First-principles data

As₁₅Tb₄TeY₁₂ in Im3̄m
functional: r²SCAN+rVV10
volume: 24.8 Å³/atom